DFT results

- V₅C₃P₂ [R-3m, No. 166], at the lattice parameters of Ti₅C₃P₂: SOGGA N(E) within ~0.2 eV of E_F 0.729 states/eV per atom
- CsPtF6 [R-3m], -3% uniaxial strain along [1-100], other dimensions held: PBEsol N(E) within ~0.2 eV of E_F 1.600 states/eV per atom, strain energy 2.784 meV atom⁻¹, axial stress under uniaxial loading (tensile positive) -1.148 GPa
- CdPb₂H₆ [I4/mmm, No. 139]: LDA N(E) within ~0.2 eV of E_F 0.118 states/eV per atom
- Ni₂W [I4/mmm, No. 139]: HSE06 N(E) within ~0.2 eV of E_F 0.204 states/eV per atom, average Fermi velocity 3.454 10⁵ m/s
- D022 NbAl3 [I4/mmm], +1.5% shear strain between [100] and [001]: MGGAC N(E) within ~0.2 eV of E_F 0.148 states/eV per atom
- CoV₅Si₂ [P-4m2, No. 115], +3.6% [110] uniaxial strain, lateral dimensions fixed: r2SCAN N(E) within ~0.2 eV of E_F 0.752 states/eV per atom, axial stress under uniaxial loading (tensile positive) 12.33 GPa
- Pd₂Co₃Fe₃ [P4mm, No. 99], under 3 GPa pressure: r2SCAN N(E) within ~0.2 eV of E_F 0.451 states/eV per atom, degree of spin polarisation around E_F -45.05 %, maximum spin magnetic moment on a single atom 3.126 Bohr magnetons
- Cu₅NiRh₄ [P3m1, No. 156], biaxially strained by +0.5% in the (0001) plane: PBEsol (remark: doubtful) N(E) within ~0.2 eV of E_F 1.062 states/eV per atom
- AuAl8 [I4/mmm], +1.5% biaxial strain in the (100) plane: LAK N(E) within ~0.2 eV of E_F 0.306 states/eV per atom
- PdZr₃Hf₃Sb₂ [P-62m, No. 189]: OFR2 N(E) within ~0.2 eV of E_F 0.617 states/eV per atom
- ZnAuZr₆ [Pm-3, No. 200]: r2SCAN N(E) within ~0.2 eV of E_F 1.042 states/eV per atom
- CuPdSb₄ [P4/mmm, No. 123]: HSE06 N(E) within ~0.2 eV of E_F 0.346 states/eV per atom
- Au3Pd [I4/mmm], on the lattice of Au3Cu: HSE06 N(E) within ~0.2 eV of E_F 0.245 states/eV per atom, polycrystalline shear modulus in the Voigt-Reuss-Hill approximation 37.16 GPa, VRH Young's modulus 104.4 GPa, c11 210.8 GPa, c12 177.1 GPa, c13 165.7 GPa
- Mo₄Al₂Nb₃ [P-3m1, No. 164]: r²SCAN-L N(E) within ~0.2 eV of E_F 0.648 states/eV per atom
- PbAg₂Pd₃ [Cmmm, No. 65]: HSE06 N(E) within ~0.2 eV of E_F 0.208 states/eV per atom
- InB4P2As3 [Imm2]: LDA N(E) within ~0.2 eV of E_F 0.109 states/eV per atom